{"compound": "Ga_Si near the SiO2/Al0.25Ga0.75N polar-face interfaces", "system": "5.8 Å into the amorphous SiO2 from interface 2, the N face, (000-1), of Al0.25Ga0.75N against SiO2, at a site bonded to 4 O", "method": "HSE06", "remark": "one site in one model", "total spin magnetisation in charge state -1 [μ_B]": 0.00, "distance from the Ga atom to its nearest bonded neighbor, O, in the -1 charge state [Å]": 1.805, "IAO partial charge on Ga (charge state -1) [e]": 1.23}
{"compound": "Si–O bond cleavage in water of the SiON model cluster Si(NH2)2(OH)–OSiH3 by HF2⁻ accompanied by NH4⁺", "system": "3 further explicit waters, etchant at 1 mol/L, its parts already together, associative path", "method": "PBE0-D3(BJ)/SMD//B3LYP-D4", "remark": "this method missed its lab check", "G(INT3, adduct) − G(separated reactants) at 25 °C [kJ/mol]": -60.6, "ΔG‡ of TS4 (Si–O bond scission) measured from the separated reactants at 25 °C [kJ/mol]": 20.4, "Gibbs free energy change from the separated reactants to the product complex at 25 °C [kJ/mol]": 0.5}
{"compound": "amorphous Ga-Zn oxide (Ga:Zn = 1:1)", "system": "O atom (bonded to 1 Ga and 2 Zn; to 2 Ga and 2 Zn without the defect; 3.19 Å from the defect) at an O vacancy (charge 0; the missing O was bonded to 1 Ga and 2 Zn; nearest metals Ga at 1.5 Å, Zn at 1.6 Å, Zn at 1.8 Å, Zn at 2.9 Å and Zn at 3.8 Å)", "method": "r²SCAN", "remark": "not checked against measurements; a learned potential made the glass; with the core hole its sign may differ", "ΔEB(O 1s, initial state) with respect to the pristine-film O average [eV]": -0.13, "initial-state O 1s core-level binding energy shift relative to the same atom in the defect-free structure [eV]": 0.00}
{"compound": "In-Zn-O in the amorphous phase (In:Zn at. ratio 2:1)", "system": "Zn atom (bonded to 4 O; 2.82 Å from the defect) at interstitial H (charge +1; as a hydroxyl; nearest metals In at 2.6 Å, In at 2.6 Å, In at 2.6 Å, In at 2.7 Å and Zn at 2.8 Å)", "method": "LAK on r²SCAN geometries", "remark": "such values missed their lab check; a learned potential made the glass; includes a lasting rearrangement of the glass", "electric quadrupole interaction constant C_Q(⁶⁷Zn) [MHz]": -11.7}
{"compound": "HfZrO4", "space_group": "Cmmm", "system": "Cu on Zr's site", "method": "DD-RSH-CAM", "remark": "the carriers may be the host's own; a charge may not be stable; a further charge may be stable; this method missed its lab check", "q_max (stable charge states) [e]": 3}
{"compound": "polar orthorhombic (Pca21) HfO2 with Sc on 12.5% of the cation sites and compensating vacancies on 3.12% of the O sites", "system": "clamped to the polar phase's (111) plane at -2% biaxial strain, in its own lowest orientation, one quasi-random Hf28Sc4O62 cell", "method": "r²SCAN+rVV10", "remark": "not checked against measurements", "ΔE vs. polar Pca21 film [meV per formula unit]": -1.1}
{"compound": "hexagonal Ru", "space_group": "P63/mmc", "system": "Ti_Ru–S_Ru defect pair, 96-site supercell", "method": "r²SCAN", "remark": "not checked against measurements; only an order of magnitude, with no vibrational entropy", "common logarithm of the equilibrium pair formation constant at 100 °C (pairs over the product of unbound solutes, each normalised per host atom, at infinite dilution)": 5.1, "common logarithm of the equilibrium pair formation constant at 400 °C (pairs over the product of unbound solutes, each normalised per host atom, at infinite dilution)": 3.2}
{"compound": "zircon-type HfSiO4", "system": "Si vacancy defect (v_Si), charge +2, spin 2, about Cs symmetry, nucleus: O with 1 Si at 1.86 Å and 2 Hf at 2.28 to 2.30 Å, 4.56 Å from the atom with the most spin, mean of 2 alike", "method": "HSE06", "remark": "a lower, rearranged state exists; the state is in doubt", "Fermi contact hyperfine coupling a_iso of ¹⁷O [MHz]": -12.7, "¹⁷O anisotropic HFCC A_aniso (A∥ = A_iso + 2A_aniso) [MHz]": -31.6, "electric quadrupole interaction constant eQV_zz/h of O-17 [MHz]": -13.0, "quadrupolar asymmetry parameter ηQ": 0.35, "site spin magnetisation (Voronoi-cell integration) [electrons]": 0.837, "net s-electron spin within the atom's projector augmented-wave sphere [electrons]": 0.013}
{"compound": "Si–N bond-breaking reaction between HF2⁻ and a cluster mimicking silicon nitride (Si(NH2)3-NH2) under aqueous conditions", "system": "6 further explicit waters, etchant at 1 mol/L, associative path", "method": "LC-ωPBE-D3(BJ)/SMD//B3LYP-D4", "remark": "this method missed its lab check; the change with temperature is unreliable; ωB97M-V's Si-N barriers are far below those from measured etch rates", "decadic logarithm of the Eyring–Polanyi rate per bond in s⁻¹ at 80 °C with etchant at 1 mol dm⁻³": 8.8}
{"compound": "alpha-Al2O3", "space_group": "R-3c", "system": "Ta interstitial (Ta_i), net spin 2 μB at charge -1 and 1 μB at charge -2, in a metastable form at charge -1", "method": "HSE06", "remark": "one charge is never the lowest (negative U)", "total mass-weighted distortion ΔQ (-1/-2) [amu^½ Å]": 1.97, "peak atomic displacement for the -1/-2 charge-state pair [Å]": 0.16}
{"compound": "β-Ga2O3", "system": "Ga-site B (B_Ga), on the 4i site with 4 O neighbours at a mean 1.85 Å", "method": "DD-RSH-CAM", "E_rel (e⁻ capture at q = +1) [eV]": 1.47, "average phonon energy ⟨ħω⟩ for electron trapping at a defect of charge +1 [meV]": 61, "lower bound to the Huang-Rhys S factor for electron capture at a centre in charge state +1": 24.1, "classical NMP barrier (e⁻ capture, initial charge state +1) [eV]": 0.73, "luminescence peak if a centre of charge +1 captures an electron radiatively [eV]": 2.07}
{"compound": "(100)-oriented HfF4 surface", "system": "reaction Hf* + en(g) → Hf(en)* (en = ethylenediamine) at a top Hf atom (originally bonded to 6 F), 1.52 nm² cell", "method": "r²SCAN+rVV10", "remark": "not checked against measurements", "reaction energy for uptake of the ligand [eV]": -2.99}
{"compound": "amorphous In-Ga-Zn oxide (In:Ga:Zn = 2:1:2)", "system": "Zn atom (bonded to 4 O; 3.85 Å from the defect) at an O vacancy with one H 3.5 Å away (charge -1; as H on metal; the missing O was bonded to 1 In, 1 Ga and 1 Zn; the metals nearest to the vacant site are Zn at 1.7 Å, In at 1.9 Å, In at 2.4 Å, Zn at 3.3 Å and In at 3.4 Å)", "method": "LAK on r²SCAN geometries", "remark": "such values missed their lab check; a learned potential made the glass; it may ionize in a larger cell; metals trap two of the electrons, and in HSE06 such forms are almost never as stable as charge +1", "electric quadrupole interaction constant C_Q(⁶⁷Zn) [MHz]": -17.4}
{"compound": "intermediate in the addition OsO4(g) + BCl3(g) → OsO3(BCl2O)Cl(g)", "system": "singlet, with both the old and the new bonds", "method": "ωB97X-D3(BJ)", "S − ΣS(free reactants) at 298 K, 1 bar [J/(mol K)]": -147.0, "Hirshfeld group charge Q of the atoms originating from the first reactant [e]": 0.24}
{"compound": "fluorinated wurtzite ZnO(10-10), with 11.9 F per nm²", "system": "surface Zn atom (bonded to 2 F and O, and to Cl of the adsorbate; 1.2 Å below the adsorbate-free surface's top heavy atom) beside reacted SiMe3Cl (split into C3H9Si (on F) and Cl (on Zn)), coverage 0.75 per nm²", "method": "HSE06 ΔSCF on r²SCAN+rVV10 geometries", "remark": "its lab check passed, but had no case like this; the surface is metastable, as it has a lower form; its calibration, in a metal, may not carry over; other products may be lower", "Zn 2p3/2 binding energy (referenced to the vacuum level of the adsorbate-free surface, calibrated to one measured line) [eV]": 1028.91}
{"compound": "cubic Mo", "space_group": "Im-3m", "system": "Ru_Mo–S_Mo defect pair, 108-site supercell, 4.65 Å apart, on lattice sites 4.46 Å apart, sharing 1 host neighbour", "method": "r²SCAN", "d_min(S-Mo) [Å]": 2.53, "distance of the sulfur atom from its nominal lattice position [Å]": 0.20}
{"compound": "BCl3 adsorbed on bare diamond(100), with symmetric dimers (2×1)", "system": "coverage 0.99 per nm², intact", "method": "HSE06-D3//r²SCAN+rVV10", "remark": "the same calculation in r2SCAN+rVV10 missed its lab check; at best metastable, as a reacted form is lower in r2SCAN+rVV10", "energy of adsorption, negative when adsorption is favorable [eV]": -0.41}
{"compound": "OH-terminated α-cristobalite SiO2(101) with 4.9 single Si-OH groups per nm²", "system": "band of the bend of CH bonded to two C and Mg (the 3rd highest in wavenumber of 4 such; 2 modes per cell) at the reacting site after the step O-SiMe3* + MgCp2 → O-Mg(C5H5)* + Si(C5H5)Me3 (earlier: SiMe3(NMe2) binds at O-H and loses NMe2 as HNMe2), 1.6 nm² cell", "method": "PBEsol", "remark": "not checked against measurements; the product may have lower forms; rough, from few k-points", "integrated IR absorption intensity per cell, summed over both in-plane polarisations [km/mol]": 20}
{"compound": "zinc-blende GaAs", "space_group": "F-43m", "system": "Ga-site Ag (Ag_Ga), charge -2", "method": "r²SCAN", "remark": "such values missed their lab check, which had only other elements; one k-point can split like atoms by about 0.3 eV", "Ga 2p binding-energy shift from the defect-free crystal in the initial-state approximation (average of 11 atoms 4.0 Å from the defect center) [eV]": -0.58}
{"compound": "amorphous multicomponent oxide with In, Ga and Zn cations in a mole ratio of 2:1:1", "system": "Zn atom (bonded to 4 O; 3.18 Å from the defect) at an O vacancy with one H 2.6 Å away (charge -1; as H on metal; the missing O was bonded to 2 In and 2 Zn; the metals nearest to the vacant site are Zn at 1.6 Å, In at 1.9 Å, In at 2.1 Å, Zn at 2.5 Å and Zn at 3.5 Å)", "method": "r²SCAN", "remark": "not checked against measurements; a learned potential made the glass; metals trap two of the electrons, and in HSE06 such forms are almost never as stable as charge +1; without the cell's charged background, about 0.2 eV higher per unit of positive charge; with the core hole its sign may differ", "ΔEB(Zn 1s, initial state) with respect to the pristine-film Zn average [eV]": 0.37, "initial-state Zn 1s core-level binding energy shift relative to the same atom in the defect-free structure [eV]": 0.19}
{"compound": "NbOI2-type NbOClBr monolayer, Cl/Br bridge-ordered, metals dimerized across Cl", "system": "relaxed from a polar start", "method": "r²SCAN+rVV10", "remark": "not checked against measurements", "minimum bond length d(Nb–O) for Nb in 6-fold coordination [Å]": 1.82, "longest Nb-O distance for 6-coordinate Nb [Å]": 2.05, "Nb–Cl separation, Nb with coordination 6 [Å]": 2.45, "Nb–Br separation, Nb with coordination 6 [Å]": 2.68}
{"compound": "TiSi", "space_group": "Pnma", "system": "Rh migration by the vacancy mechanism, on Si's site, paired with a vacancy of Si, axes b < c < a", "method": "r²SCAN", "Bader charge on Rh at the saddle point [e]": -1.23, "μ(Rh) at the transition state [μ_B]": 0.01, "defect relaxation volume in the saddle-point configuration [Å3]": 0.2, "shortest Rh-Si interatomic distance at the saddle point [Å]": 2.38, "shortest Rh-Ti interatomic distance at the saddle point [Å]": 2.46}
{"compound": "fluorinated m-HfO2(-111) slab with F coverage of 18.3 nm⁻²", "system": "one impact of a neutral 25 eV Br atom, incident along the normal, on a line that passes 1.14 Å from F 1.0 Å above the top and 1.30 Å from Hf 0.5 Å below the top, slab at 0 K, depths below the host's highest atom, negative above it", "method": "r²SCAN molecular dynamics", "remark": "one trajectory, not a mean", "potential energy change at 1.2 fs [eV]": -0.05, "potential energy change at 9.3 fs [eV]": -0.06, "potential energy change at 17.4 fs [eV]": 0.27, "potential energy change at 25.6 fs [eV]": 2.42, "potential energy change at 34.7 fs [eV]": 4.01, "potential energy change at 45.1 fs [eV]": 9.50}
{"compound": "Sn solute at the Σ3 (112)[1-10] STGB in fcc Ir", "system": "substituting on the most compressed Ir site, one solute atom per 0.72 nm²", "method": "r²SCAN", "remark": "this method missed its lab check", "segregation energy relative to a substitutional site in bulk Ir (negative = favorable segregation) [eV]": 0.21}